compound	symmetry	case	functional	remark	result
bare (0001)-oriented cobalt surface	-	surface Co atom (bonded to 9 Co, and to I of the adsorbate; 0.1 Å above the adsorbate-free surface's top heavy atom; one of 3 alike) beside reacted EtI (split into C2H5 (on Co) and I (on Co)), coverage 1.19 per nm²	r2SCAN on r2SCAN+rVV10 geometries	other products may be lower	Bader charge of Co (ground state) 0.04 e; Bader charge of Co (with the core hole, counting its charge) -0.07 e; local spin moment of Co (ground state) 1.81 μB; local spin moment of Co (with the core hole) 0.50 μB
tetragonal WSi2 (tungsten silicide)	I4/mmm	Co diffusion via vacancies, on W's site, paired with a vacancy of W	DFT-r2SCAN	-	Bader charge of Co (in the lowest state) 0.01 e; magnetic moment of Co (in the lowest state) 1.40 μB; relaxation volume (in the lowest state) -5.6 Å³; shortest Co-Si distance (in the lowest state) 2.54 Å; shortest Co-W distance (in the lowest state) 3.16 Å
clean CoSi2(111) surface with Si–Co–Si trilayer termination	-	surface Co atom (bonded to 7 Si, and to Al of the adsorbate; 0.6 Å below the adsorbate-free surface's top heavy atom; one of 3 alike) beside reacted AlEt3 (split into C2H5Al (on Co and Si) and 2 × C2H5 (on Si)), coverage 0.91 per nm²	r2SCAN on r2SCAN+rVV10 geometries	other products may be lower	Bader charge of Co (ground state) -1.13 e; Bader charge of Co (with the core hole, counting its charge) -0.82 e; range of the initial-state Co 2p3/2 shifts over the like atoms (highest less lowest) 0.14 eV
added Co atom in a-CaMgSi2O6	-	charge 0, mean over cells	DFT-r2SCAN	a learned potential made the glass	Bader charge of Co (at the start of migration) 0.66 e; net spin moment (at the start of migration) 2 μB; distance from Co to its nearest atom (at the start of migration) 1.89 Å; strain energy of the glass (at the start of migration) 4.89 eV
an extra Co atom in amorphous HfSiO4	-	charge -1, mean over cells' lowest sites	DFT-r2SCAN	a learned potential made the glass	Bader charge of Co 0.18 e; net spin moment 1.3 μB
Al3Sc	Pm-3m	Co on Sc's site at the superlattice intrinsic stacking fault on (111), with a shift of 1/3[-1-12]	DFT-r2SCAN	-	Bader charge of Co (on the site nearest the fault plane) -1.95 e; distance from Co to its nearest atom (on the site nearest the fault plane) 2.426 Å; Bader charge of Co (far from the fault) -2.32 e; distance from Co to its nearest atom (far from the fault) 2.397 Å; relaxation volume (far from the fault) -7.7 Å³
cubic Si	Fd-3m	cobalt interstitial at a coherent twin boundary (CTB) lying on (111), charge +1	DFT-r2SCAN	-	Bader charge of Co (on the lowest site in the fault) 0.26 e; distance from Co to its nearest atom (on the lowest site in the fault) 2.409 Å; Bader charge of Co (far from the fault) 0.26 e; distance from Co to its nearest atom (far from the fault) 2.414 Å
cubic NiAl intermetallic	Pm-3m	Co substituting for Al at the (110) antiphase boundary, with a shift of 1/2[1-11], after sliding sideways from the ideal structure	DFT-r2SCAN	-	Bader charge of Co (on the site nearest the fault plane) -0.16 e; distance from Co to its nearest atom (on the site nearest the fault plane) 2.465 Å; Bader charge of Co (far from the fault) 0.14 e; distance from Co to its nearest atom (far from the fault) 2.481 Å; relaxation volume (far from the fault) -1.1 Å³
one Co interstitial in porous carbon-doped oxide (SiCOH) with a methyl-to-Si ratio of 2/3	-	charge +1, mean over cells	DFT-r2SCAN	the glass is a bond-switching model	Bader charge of Co (at the start of migration) 0.80 e; net spin moment (at the start of migration) 2 μB; distance from Co to its nearest atom (at the start of migration) 1.99 Å; strain energy of the glass (at the start of migration) 0.66 eV
clean (110)-oriented RuAl surface	-	Co atom (bonded to 3 C and N, and to 2 Al and Ru of the surface) of intact adsorbed Co(CO)3(NO), coverage 1.00 per nm²	r2SCAN on r2SCAN+rVV10 geometries	at best metastable, as a reacted form is lower	Bader charge of Co (ground state) 0.29 e; Bader charge of Co (with the core hole, counting its charge) 0.23 e; adsorbate's gain of Bader electrons with the core hole (which overstates the charge transfer) 0.89
gaseous tris(acetylacetonato)cobalt (Co(acac)3)	-	Co atom (bonded to 6 O), isolated molecule	r2SCAN on r2SCAN+rVV10 geometries	-	Bader charge of Co (ground state) 1.45 e; Bader charge of Co (with the core hole, counting its charge) 1.23 e
MoN	Pnma	Co migration by the interstitial mechanism, axes b < c < a	DFT-r2SCAN	-	Bader charge of Co (in the lowest state) 0.28 e; magnetic moment of Co (in the lowest state) 0.0 μB; relaxation volume (in the lowest state) 11.5 Å³; shortest Co-N distance (in the lowest state) 1.80 Å
cubic WN (tungsten nitride)	Pm-3m	Co dopant on a W site	DFT-r2SCAN	-	Bader charge of Co 0.70 e; magnetic moment of Co 1.64 μB; relaxation volume -3.1 Å³; shortest Co-N distance 2.05 Å
tetragonal Mo2N (molybdenum nitride)	I4_1/amd	Co diffusion via vacancies, on Mo's site, paired with a vacancy of Mo	DFT-r2SCAN	-	Bader charge of Co (in the lowest state) 0.41 e; magnetic moment of Co (in the lowest state) 1.61 μB; relaxation volume (in the lowest state) -5.0 Å³; shortest Co-N distance (in the lowest state) 2.04 Å; shortest Co-Mo distance (in the lowest state) 2.61 Å
an extra Co atom in amorphous SiO2	-	charge +1, mean over cells	DFT-r2SCAN	a learned potential made the glass	Bader charge of Co (at the start of migration) 0.82 e; net spin moment (at the start of migration) 2 μB; distance from Co to its nearest atom (at the start of migration) 2.08 Å; strain energy of the glass (at the start of migration) 0.55 eV
one cobalt atom on an unsupported 1T-phase TiS2 monolayer with one sulfur vacancy on the upper side	-	where it lands from above	r2SCAN+rVV10	-	Bader charge of Co 0.21 e; Hirshfeld moment of Co 1.03 μB; net spin moment 0.99 μB; shortest Co-S distance 2.12 Å; shortest Co-Ti distance 2.40 Å
lone Co adatom on a suspended h-BN sheet, one layer thick, with a tetravacancy of one N and its three neighbours, its 6 edge atoms replaced by O	-	where it lands	r2SCAN+rVV10	-	Bader charge of Co 0.08 e; Hirshfeld moment of Co 2.85 μB; net spin moment 3 μB; shortest Co-O distance 2.23 Å
one Co atom on free-standing monolayer GaSe with one Se vacancy in the upper face	-	where it lands from above	r2SCAN+rVV10	-	Bader charge of Co -0.08 e; Hirshfeld moment of Co 1.48 μB; net spin moment 1 μB; shortest Co-Ga distance 2.36 Å
tetragonal Ta4N5 (tantalum nitride)	I4/m	interstitial Co	DFT-r2SCAN	-	Bader charge of Co 0.87 e; magnetic moment of Co 1.91 μB; relaxation volume 3.6 Å³; shortest Co-N distance 2.17 Å
one Co atom on free-standing monolayer 1H-WS2 with two neighbouring empty S columns	-	where it lands	r2SCAN+rVV10	-	Bader charge of Co 0.27 e; Hirshfeld moment of Co 2.06 μB; net spin moment 3 μB; shortest Co-W distance 2.50 Å
single Co atom inserted into an amorphous SiCN:H network with 39 at.% H	-	charge -1, mean over cells' lowest sites	DFT-r2SCAN	the glass is a bond-switching model	Bader charge of Co 0.03 e; net spin moment 0.5 μB
lone Co atom on a free-standing graphene sheet with a 555777-type double vacancy	-	where it lands	r2SCAN+rVV10	-	Bader charge of Co 0.71 e; shortest Co-C distance 1.82 Å
tetragonal CuAl2 intermetallic	I4/mcm	Co dopant on an Al site	DFT-r2SCAN	-	Bader charge of Co -0.55 e; magnetic moment of Co 1.49 μB; relaxation volume -5.9 Å³; shortest Co-Al distance 2.49 Å; shortest Co-Cu distance 2.62 Å
TiAlN2	I41/amd	interstitial Co, an ordered alloy	DFT-r2SCAN	-	Bader charge of Co -0.46 e; magnetic moment of Co 0.0 μB; relaxation volume 17.5 Å³; shortest Co-N distance 1.83 Å; shortest Co-Al distance 2.07 Å; shortest Co-Ti distance 2.25 Å